First-principles data

| Compound | Space group | Case | Method | Result |
|---|---|---|---|---|
| Zn3Al2Se6 | C2, No. 5 | bands: hse06, direction: fastest, kelvin: 300, field: 100, length: 50 | ensemble Monte Carlo (on r²SCAN's valleys corrected by HSE06) | mean electron velocity over the first 50 nm of travel (E = 100 kV/cm) 2.65 10⁷ cm/s; Monte Carlo electron mobility along the field 600 cm²/(V s) |
| MgZn2S3 | Cmc21, No. 36 | - | ensemble Monte Carlo (on r²SCAN's valleys corrected by HSE06) | mean electron velocity over the first 50 nm of travel (E = 100 kV/cm) 1.79 10⁷ cm/s; electron drift velocity vd at E = 100 kV/cm 1.82 10⁷ cm/s |
| AgZn2GaSe4 | I-42m, No. 121 | - | ensemble Monte Carlo (on r²SCAN's valleys corrected by HSE06) | mean electron velocity over the first 50 nm of travel (E = 100 kV/cm) 3.74 10⁷ cm/s; electron drift velocity vd at E = 100 kV/cm 0.70 10⁷ cm/s |
| ordered Mg0.5Zn0.5S | P-4m2, No. 115 | - | ensemble Monte Carlo (on r²SCAN's valleys corrected by HSE06) | mean electron velocity over the first 50 nm of travel (E = 100 kV/cm) 1.59 10⁷ cm/s; electron drift velocity vd at E = 100 kV/cm 1.76 10⁷ cm/s |